Ni-Cu-Al compound Ni₂Cu₄Al₉ (space group P3̄m1, no. 164), neutral aluminum-on-copper antisite defect (next to 8 Al and 3 Cu), 45-atom cell, from the pure elements by BLYP (remark: doubtful: it includes the strain energy of another functional's geometry) -> E_form 2.27 eV
lithium nickel silicide (LiNi₂Si), (110)-oriented slab, about 10 Å thick, with Mg for the outermost Li by rMS-RPBEl (remark: doubtful) -> N(E) within ~0.2 eV of E_F 0.559 states/eV per atom
barium sulfide (BaS₂) (space group C2/c, no. 15), selenium-for-sulfur substitution, 1 in 16 by r2SCAN -> substitution energy E_sub 0.16 eV
indium tin selenide (InSnSe₃) (space group P1̄, no. 2), (0 0 1)-oriented surface, 7.2 Å film by PBEsol -> conduction band minimum below the vacuum level 3.72 eV
SbTe (space group P-3m1), Be substituting for Sb (site 2 of 3), 1 in 18 by rev-vdW-DF2 -> substitution energy E_sub 0.46 eV
Mn-Fe-Ni compound MnFe₂Ni₉ (space group Cmmm, no. 65), silver-for-nickel substitution (site 4 of 4), 11.1% Ag by LDA -> N(E) within ~0.4 eV of E_F 0.860 states/eV per atom, spin polarisation near the Fermi level -41.38 %, net spin magnetisation per cell 13.92 μB, highest spin moment of any atom 3.474 μB
titanium silver sulfide (Ti₃Ag₃S₈) (space group R3̄m, no. 166), neutral native titanium interstitial, 28-atom cell, from the pure elements by BLYP (remark: doubtful: it includes the strain energy of another functional's geometry) -> E_form -2.47 eV
SnGe₄Se₂Te₃ (space group R3m, no. 160), bismuth-for-selenium substitution (site 1 of 2), 1 in 8 by vdW-DF-cx -> theoretical HOMO-LUMO gap 0.000 eV, theoretical max. energy gap near E_F 0.235 eV
Ti-W compound Ti₃W₄ (space group Fmm2, no. 42), (1 0 0)-oriented surface, 7.9 Å film by HSE06 (remark: doubtful: it includes the strain energy of another functional's geometry) -> surface energy γ 3.10 J m-2
calcium niobium boride (CaNbB₄), (112̄0)-oriented slab, about 8 Å thick, with Mg for the outermost Ca by HISS -> theoretical bandgap energy 0.00 eV
Ti-Ir compound TiIr₂ (space group Cmmm, no. 65), (0 1 0)-oriented surface, 5.9 Å film by optB88-vdW (remark: doubtful: it includes the strain energy of another functional's geometry) -> surface energy γ 3.39 J m-2
Mo-Pt-Pd compound MoPt₃Pd₃ (space group P6₃/m, no. 176), (0001)-oriented surface, 9.0 Å film by r2SCAN+rVV10 -> surface energy γ 2.20 J m-2